Calculated properties

tetragonal Ag12AlSn3 (P4/mmm), substitutional Au impurity at the Ag site (site 1 of 5), 4.17% Au by r²SCAN → average nearest-neighbor distance at the 12-coordinate dopant site 2.894 Å, volume change per atom -0.019 %
orthorhombic Ti2NbIn (0 0 1) surface (Cmcm), 9.4 Å film by r2SCAN+SOC → electron work function 4.36 eV
trigonal TiMoSiC3 (P3m1), neutral vacancy on the Mo sublattice (site 2 of 2), 48-atom cell by LDA → density of states N(E) averaged over approximately EF ± 0.4 eV 0.282 states/eV per atom
hexagonal V2CGe (11-20) surface (P63/mmc), 7.4 Å film by r²SCAN → electron work function 4.17 eV